First-principles data

r2SCAN gives the (11-20) surface of Y2SnC [R-3m] (5.4 Å film) a workfunction of 2.70 eV.

PBEsol predicts that a (100) slab of HfPd5Cu2 [I4/mmm] (d_slab = 8.0 Å) has a DOS within ~0.2 eV of EF of 0.235 states/eV per atom.

GAM predicts that Si substituting for P (next to 3 B and 1 Ga) in GaB2P2Sb [P3m1] (1 in 8) has a theoretical largest spacing between adjacent energy levels near the Fermi level of 0.523 eV and a theoretical E_gap (HOMO-LUMO) of 0.000 eV.

PBEsol predicts that a neutral O vacancy (V_O) (site 2 of 2) in SrCaCr2O8 [I-4m2] (36-site supercell) (remark: doubtful) has a theoretical largest spacing between adjacent energy levels near the Fermi level of 1.076 eV.